clean (111) surface of rhodium, S atom (bonded to 2 O, and to 2 Rh of the surface) of intact adsorbed SO2, coverage 1.01 × 10¹⁴ cm⁻² / RPBE ΔSCF on r²SCAN+rVV10 geometries / S 2p3/2 core-electron binding energy (CEBE) from E_F on a scale anchored to one measured line: 164.95 eV
hydroxylated α-Al2O3(0001) (15.3 bridging OH/nm²), S atom (bonded to O of the surface; accepting 2 H bonds from O) of adsorbed atomic S, coverage 0.73 × 10¹⁴ cm⁻² / HSE06 ΔSCF on r²SCAN+rVV10 geometries (remark: its lab check passed, but had no case like this; less sure, as electrons probably drifted into a level that the hole pulls down) / S 2p3/2 core ionization energy (relative to the vacuum level of the surface with no adsorbate, calibrated using one experimental peak): 166.34 eV
H/Ru(0001) (1 ML, fcc hollow), S atom (bonded to 3 Ru of the surface) of adsorbed atomic S, coverage 0.99 × 10¹⁴ cm⁻² / r²SCAN ΔSCF on r²SCAN+rVV10 geometries / S 2p3/2 core-electron binding energy (CEBE) from E_F on a scale anchored to one measured line: 161.52 eV
bare Cu(111), S atom (bonded to 2 O, and to Cu of the surface) of intact adsorbed SO2, coverage 1.14 per nm² / PBEsol ΔSCF on r²SCAN+rVV10 geometries / S 2p3/2 core-electron binding energy (CEBE) from E_F on a scale anchored to one measured line: 164.04 eV
fluorinated monoclinic HfO2(-111) with a surface F density of 18.3 × 10¹⁴ cm⁻², S atom (bonded to H and C, and to Hf of the surface) of intact adsorbed EtSH, coverage 0.76 × 10¹⁴ cm⁻² / HSE06 ΔSCF on r²SCAN+rVV10 geometries (remark: its lab check passed, but had no case like this; the surface is metastable, as it has a lower form; a bond of the surface opens) / S 2p3/2 core ionization energy (relative to the vacuum level of the surface with no adsorbate, calibrated using one experimental peak): 169.88 eV
clean (111) surface of iridium, S atom (bonded to 4 F, and to Ir of the surface) of intact adsorbed SF4, coverage 0.98 × 10¹⁴ cm⁻² / RPBE ΔSCF on r²SCAN+rVV10 geometries (remark: its lab check passed, but had no case like this; at best metastable, as a reacted form is lower) / S 2p3/2 core-electron binding energy (CEBE) from E_F on a scale anchored to one measured line: 168.14 eV
dried a-SiO2 with strained, exposed Si atoms and 1.4 free OH groups per nm², S atom (bonded to H and C, and to Si of the surface) of intact adsorbed EtSH, coverage 0.69 × 10¹⁴ cm⁻² / PBEsol ΔSCF on r²SCAN+rVV10 geometries (remark: its lab check passed, but had no case like this; one small patch, and a learned potential made the glass; the surface is metastable, as it has a lower form; at best metastable, as a reacted form is lower) / S 2p3/2 core ionization energy (relative to the vacuum level of the surface with no adsorbate, calibrated using one experimental peak): 170.84 eV
clean Si-Co-Si trilayer-terminated CoSi2(111), S atom (bonded to 2 H, and to Co of the surface) of intact adsorbed H2S, coverage 0.91 × 10¹⁴ cm⁻² / PBEsol ΔSCF on r²SCAN+rVV10 geometries (remark: its lab check passed, but had no case like this; at best metastable, as a reacted form is lower) / S 2p3/2 core-electron binding energy (CEBE) from E_F on a scale anchored to one measured line: 163.85 eV
hydroxylated monoclinic ZrO2(-111) surface (4.5 bridging OH/nm²), S atom (in C2H5S; bonded to C, and to Zr of the surface; accepting 2 H bonds from O) of reacted EtSH (split into C2H5S (on Zr) and H (on O)), coverage 0.75 × 10¹⁴ cm⁻² / HSE06 ΔSCF on r²SCAN+rVV10 geometries (remark: its lab check passed, but had no case like this; other products may be lower) / S 2p3/2 core ionization energy (relative to the vacuum level of the surface with no adsorbate, calibrated using one experimental peak): 166.03 eV
clean (110) surface of tungsten, S atom (in CH3O2S; bonded to 2 O and C, and to W of the surface) of reacted MeSO3H (split into CH3O2S (on W) and OH (on W)), coverage 0.88 × 10¹⁴ cm⁻² / PBEsol ΔSCF on r²SCAN+rVV10 geometries (remark: its lab check passed, but had no case like this; other products may be lower) / S 2p3/2 core-electron binding energy (CEBE) from E_F on a scale anchored to one measured line: 166.30 eV
clean (110) surface of molybdenum, S atom (bonded to 4 Mo of the surface) of reacted SOCl2 (split into S (on Mo), O (on Mo) and 2 × Cl (on Mo)), coverage 0.89 × 10¹⁴ cm⁻² / r²SCAN ΔSCF on r²SCAN+rVV10 geometries (remark: other products may be lower) / S 2p3/2 core-electron binding energy (CEBE) from E_F on a scale anchored to one measured line: 161.61 eV
silicon (100) surface (2×1) whose dimers each carry one hydrogen atom and one OH group, with all the groups on the same side of the row, S atom (bonded to 2 Si of the surface) of adsorbed atomic S, coverage 0.85 × 10¹⁴ cm⁻² / PBEsol ΔSCF on r²SCAN+rVV10 geometries (remark: its lab check passed, but had no case like this; a bond of the surface opens) / S 2p3/2 core ionization energy (relative to the vacuum level of the surface with no adsorbate, calibrated using one experimental peak): 166.28 eV
zinc-blende ZnS(110), with one H2S for each top Zn, a third of them split into SH and H, surface S atom (bonded to 4 Zn; 3.8 Å below the surface's top heavy atom) / PBEsol ΔSCF on r²SCAN+rVV10 geometries (remark: its lab check passed, but had no case like this; the surface is metastable, as it has a lower form) / vacuum-referenced S 2p3/2 core-level binding energy calibrated against one experimental peak: 166.58 eV / ΔE_B(S 2p3/2) relative to the substrate line: 0.11 eV
nitrided SiO2 on Si(001), added S atom (bonded to 2 Si at 2.10 Å with an angle of 108°; 2.1 Å into the amorphous SiO2 from the interface) at an N dangling bond (backed by two Si) with S in place of the N (charge 0; 2.1 Å into the amorphous SiO2 from the interface) in a stack / r²SCAN ΔSCF on HSE06 geometries (remark: atoms' shifts narrowly missed their lab check; one small model of the interface) / S 2p3/2 binding energy relative to the Si valence band maximum, calibrated to one experimental peak: 162.15 eV